gaseous MePO3H2, name: methylphosphonic acid / r2SCAN-D4//ωB97X-D3(BJ) (remark: this method's mean absolute error is over its lab check's limit) / vertical ionization energy: 10.72 eV